Computed values

Q: What does rev-vdW-DF2 give for tetragonal Al1 La1 Pt1 Si2 (I4mm, No. 107) (remark: doubtful: it includes the strain energy of another functional's geometry)?
A: The formation energy from the elements is -0.81 eV atom⁻¹.

Q: What does r2SCAN+rVV10 give for the Sb_Rh^{0} defect in cubic Rh1 Sb1 V1 (F-43m, No. 216) (24-atom simulation cell)?
A: The average DOS within approximately ±0.4 eV of the Fermi level is 0.618 states/eV per atom, the spin polarization near the Fermi level is 84.59 %, the total spin magnetic moment of the cell is 13.98 μB and the maximum local spin moment is 1.936 μB.